HSE06 gives the Mg_C-Sn_C associate in carbon (Fd-3m) (charge -1, spin 1/2, about C1 symmetry, nucleus: C with 3 C at 1.49 to 1.53 Å and 1 Mg at 2.00 Å, 2.14 Å from the atom with the most spin) a ¹³C Fermi contact term a of 175 MHz, a b(¹³C) (where A∥ = a + 2b) of 35.6 MHz, a Voronoi atomic spin population ρ of 0.302 electrons, a s-orbital spin population in the atom's PAW sphere of 0.029 electrons and a local p-channel spin population (PAW-sphere projection) of 0.193 electrons.